Computed values

Calculations on Bi3V3N8 (space group Pm) (-2.4% uniaxial strain along [100], other dimensions held) with DFT (PBEsol) yield a computed smallest direct gap of 0.693 eV.

With optB88-vdW, we obtain for Mo4Se3 (space group R-3m, #166) a DOS within ~0.2 eV of EF of 0.636 states/eV per atom.

With PBE+D3(BJ), we obtain for strontia (space group P4/nmm, #129) a lowest q = 0 optical phonon frequency ν_opt (minus sign if imaginary) of 132.6 cm^-1.

With PBE+D3, we obtain for SnSiSe4 (space group P2, #3) a volume per atom of 28.9 Å^3/atom.

With PBE+D3(BJ), we obtain for ReMo2WSe8 (space group P-6m2, #187) a heat of formation of -0.51 eV atom⁻¹.

With rVV10, we obtain for Sn2Sb2O5 (space group P-3m1, #164) a volume per atom of 16.6 Å^3/atom.

With DFT (r2SCAN), we obtain for InAlN2 (space group P-4m2, #115) (keeping the AlGaN2 lattice) an average electron effective mass of 0.24 m0.

With SevenNet-0 (machine-learned potential), we obtain for Ge2SnSiO8 (space group Pmmm, #47) a lowest q = 0 optical phonon frequency ν_opt (minus sign if imaginary) of 105.3 cm^-1.